crystal, case, method, remark, result
gaseous InBr3(C2H4), name: tribromo(ethylene)indium, ωB97M-V//ωB97X-D3(BJ), -, change in the anion's energy on relaxing from the neutral's geometry (the anion is in loosely held pieces) -1.35 eV
gaseous MoCl5(SMe), name: pentachloro(methanethiolato)molybdenum, ωB97M-V//ωB97X-D3(BJ), spin-contaminated, change in the anion's energy on relaxing from the neutral's geometry -0.61 eV